HfFeIrGa (F-43m); r²SCAN; rms displacement along one axis at 298 K (Hf) 0.055 Å; rms displacement along one axis at 298 K (Fe) 0.065 Å; rms displacement along one axis at 298 K (Ir) 0.056 Å; rms displacement along one axis at 298 K (Ga) 0.068 Å
Sr₄SnSe₅ (I4), for T = 600 K; r2SCAN+rVV10; frequency below which heat is carried (50%) 38 cm-1; frequency below which heat is carried (90%) 119 cm-1